Calculated properties

substitutionally Sb-doped MgZnO$_2$ (Pmc21, 12.5% of Zn sites, 2.6×10²¹ cm⁻³), ordered alloy, neutral dopants (periodic supercell), pristine r2SCAN lattice, site symmetry C$_s$, spin-orbit coupling excluded
functional: LAK on r2SCAN geometries
remark: not checked against measurements; the host is distorted throughout the cell; another form is close in energy, and other methods may prefer it
mean energy of the minority-spin Sb p level in the conduction band (above the valence band edge): 5.09 eV
bottom of the minority-spin Sb p level in the conduction band (above the valence band edge): 4.07 eV
top of the minority-spin Sb p level in the conduction band (above the valence band edge): 6.78 eV
filling of the minority-spin Sb p level in the conduction band: 0.0 %
share on Sb of the minority-spin Sb p level in the conduction band: 42 %